Simulation summary

compound, symmetry, case, theory, result
NaTa(BO3)2, R-3, -, "PET-OMat, on slabs that it relaxed and DFT didn't", "⟨γ⟩_Wulff (MLIP-only slab relaxation) 0.57 J m-2; percentage of total facet area on the dominant form of the equilibrium habit, from slabs relaxed by a machine-learned force field (MLFF) alone 53 %; equilibrium crystal shape (ECS) flatness with MLFF-only slab relaxation 2.74; Wulff shape elongation (slabs relaxed with an MLIP only) 1; equilibrium morphology sphericity from slabs optimized solely with a machine learning force field 0.77"
CsCl-type MgLi, -, face: (1 0 0), "PET-OMat, on slabs that it relaxed and DFT didn't", "⟨γ⟩_Wulff (MLIP-only slab relaxation) 0.62 J m-2; percentage of total facet area on the dominant form of the equilibrium habit, from slabs relaxed by a machine-learned force field (MLFF) alone 59 %; equilibrium crystal shape (ECS) flatness with MLFF-only slab relaxation 1; Wulff shape elongation (slabs relaxed with an MLIP only) 1; equilibrium morphology sphericity from slabs optimized solely with a machine learning force field 0.96; {100} area fraction of the Wulff shape (slabs relaxed by MLIP only) 22 %"
yttrium orthoaluminate (YAlO3), R-3c, -, "PET-OMat, on slabs that it relaxed and DFT didn't", "⟨γ⟩_Wulff (MLIP-only slab relaxation) 1.23 J m-2; percentage of total facet area on the dominant form of the equilibrium habit, from slabs relaxed by a machine-learned force field (MLFF) alone 47 %; equilibrium crystal shape (ECS) flatness with MLFF-only slab relaxation 1.02; Wulff shape elongation (slabs relaxed with an MLIP only) 1; equilibrium morphology sphericity from slabs optimized solely with a machine learning force field 0.94"